We ran r2SCAN+U on TlCu₂O₂ in Imma, #74 and found that its average Bader volume per Tl atom is 25.7 Å³, its average Bader volume per Cu atom is 13.0 Å³ and its average Bader volume per O atom is 11.8 Å³.

We ran DFT (r2SCAN) on CaYAl₄ in F4̄3m, #216 and found that its average Bader volume per Ca atom is 14.0 Å³, its average Bader volume per Y atom is 17.9 Å³ and its average Bader volume per Al atom is 22.9 Å³.

We ran r2SCAN+rVV10 on Sr5As2P6 in C2/m and found that its average Bader volume per Sr atom is 19.8 Å³, its average Bader volume per As atom is 35.9 Å³ and its average Bader volume per P atom is 28.3 Å³.

We ran r2SCAN+rVV10 on ZnC2O4N4H6 in Pc and found that its average Bader volume per Zn atom is 10.1 Å³, its average Bader volume per C atom is 3.4 Å³, its average Bader volume per O atom is 14.8 Å³, its average Bader volume per N atom is 11.7 Å³ and its average Bader volume per H atom is 2.7 Å³.

When UCoAs₂ in P4/nmm, #129 is calculated with DFT (r2SCAN), the average Bader volume per U atom is 19.5 Å³, the average Bader volume per Co atom is 11.8 Å³ and the average Bader volume per As atom is 20.6 Å³.

We ran r2SCAN+rVV10 on Sr₅Sn₂P₆ in Pbam, #55 and found that its average Bader volume per Sr atom is 19.4 Å³, its average Bader volume per Sn atom is 22.1 Å³ and its average Bader volume per P atom is 34.4 Å³.

When K₆GeBr₈ in R3̄, #148 is calculated with r2SCAN+rVV10, the average Bader volume per K atom is 21.6 Å³, the average Bader volume per Ge atom is 17.9 Å³ and the average Bader volume per Br atom is 41.3 Å³.

We ran r2SCAN+rVV10 on C₂₄H₂₈N₂O₆ in P1̄, #2 and found that its average Bader volume per C atom is 9.8 Å³, its average Bader volume per H atom is 5.7 Å³, its average Bader volume per O atom is 15.3 Å³ and its average Bader volume per N atom is 15.1 Å³.

We ran r2SCAN+rVV10 on Cs₁₀O₃I₄ in I4/mmm, #139 and found that its average Bader volume per Cs atom is 38.7 Å³, its average Bader volume per O atom is 19.6 Å³ and its average Bader volume per I atom is 59.6 Å³.

We ran DFT (r2SCAN) on Sc₃OsC₄ in C2/m, #12 and found that its average Bader volume per Sc atom is 9.4 Å³, its average Bader volume per Os atom is 17.2 Å³ and its average Bader volume per C atom is 11.8 Å³.

When P₄ON₆ in Pc, #7 is calculated with DFT (r2SCAN), the average Bader volume per P atom is 3.4 Å³, the average Bader volume per O atom is 15.2 Å³ and the average Bader volume per N atom is 17.9 Å³.

When InGeTe₃ in P3̄1m, #162 is calculated with r2SCAN+rVV10, the average Bader volume per In atom is 20.3 Å³, the average Bader volume per Ge atom is 19.8 Å³ and the average Bader volume per Te atom is 39.8 Å³.